Calculated properties

According to PBEsol, HfIr2In in I4/mmm, no. 139 has an elastic modulus C13 of 175.8 GPa, an elastic modulus C33 of 347.7 GPa, an elastic modulus C44 of 118.3 GPa, a ν_VRH of 0.297, a speed of sound (longitudinal, polycrystalline) of 4.628 km/s and a transverse acoustic velocity vT in polycrystalline form of 2.486 km/s.
At the PBEsol level, RbAgPtF6 in P312, no. 149 shows an elastic modulus C13 of 15.13 GPa, an elastic modulus C33 of 19.23 GPa, an elastic modulus C44 of 9.71 GPa and a ν_VRH of 0.350.
According to PBEsol, Y6MoO12 in R-3, no. 148 has an elastic modulus C13 of 97.07 GPa, an elastic modulus C33 of 264.9 GPa, an elastic modulus C44 of 75.35 GPa and a ν_VRH of 0.304.
At the PBEsol level, TlCdAsBr6 in P312, no. 149 shows an elastic modulus C13 of 13.43 GPa, an elastic modulus C33 of 16.09 GPa, an elastic modulus C44 of 7.85 GPa, a ν_VRH of 0.339, a speed of sound (longitudinal, polycrystalline) of 2.309 km/s and a transverse acoustic velocity vT in polycrystalline form of 1.141 km/s.